LAK on r2SCAN geometries predicts that an O atom (of a hydroxyl; neighbours In at 2.10 Å (which has 6 O), In at 2.13 Å (5 O); H at 0.977 Å; 0.98 Å from the defect) at an O vacancy holding two H (charge +2; as one H on metal and a hydroxyl; the missing O was bonded to 3 Zn; nearest metals Zn at 1.8 Å, Zn at 2.2 Å, Zn at 2.5 Å, Zn at 3.2 Å and In at 3.7 Å) in a-InGaZnO₄ model prepared by cooling at 270 K/ps (remark: such values missed their lab check; a learned potential made the glass; the sign means little, as η is near 1) has a quadrupole coupling C_Q of ¹⁷O of -5.99 MHz and a field-gradient asymmetry η of 0.99.